formula, symmetry, functional, result
ScHfNi2, Amm2, r2SCAN, unscreened plasma energy of free electrons 4.02 eV; least unscreened plasma energy over polarisations 3.51 eV; lowest plasmon 14.89 eV; plasmonic quality −ε1/ε2 at 633 nm 0.09; sunlight absorbed by an opaque piece 41 %; daylight through a 10 nm film 24 %
Na3Ba2SrAs2P, Amm2, r²SCAN+rVV10, field gradient Vzz (P) -0.48 ×10²¹ V/m²; field gradient's asymmetry (P) 0.37